Q: What does DFT-PBE give for Cs<sub>4</sub>BiNbBr<sub>9</sub>Cl<sub>3</sub> (space group Cm)?
A: The avg. NN distance (Br) is 2.700 Å and the avg. NN distance (Cl) is 2.615 Å.

Q: What does DFT-PBE give for Cs<sub>2</sub>Au<sub>2</sub>I<sub>3</sub>Br<sub>3</sub> (space group Fmm2) (remark: doubtful)?
A: The avg. NN distance (Br) is 2.497 Å and the avg. NN distance (I) is 2.713 Å.

Q: What does PBE+D3(BJ) give for HfZrBr3Cl5 (space group P1)?
A: The avg. NN distance (Br) is 2.529 Å.

Task: estimate the PBE+D3(BJ) result for HfZrBr<sub>6</sub>Cl<sub>2</sub> (space group P1).
Answer: avg. NN distance (Br) 2.557 Å